Simulation summary

According to transition-state theory on r2SCAN+rVV10 (no better than guessing on published processes), the initial uptake of MoCl5 after the inhibitor pinacolborane (100 Pa; a layer with a one-molecule gap in each cell wherever it stays) on uncovered Mo(110) vs. NH₂/NH-terminated amorphous Si₃N₄ (4.3 and 4.3 per nm² respectively) (10 Pa precursor partial pressure) (remark: this method missed its lab check on sticking probabilities; first steps on ideal surfaces, not a film's selectivity; one patch of a glass that a learned potential made; the slab has a lower form; this approach missed its lab check on selectivity; uptake on Mo(110) is rough; uptake on Si3N4 may be too high) has a log10 of the uptake rate on Mo(110) over that on Si3N4 (250 °C) of 0.0, a log10 of the uptake rate on Mo(110) over that on Si3N4 (400 °C) of 0.1 and a log10 of the uptake rate on Mo(110) over that on Si3N4 (550 °C) of 0.8.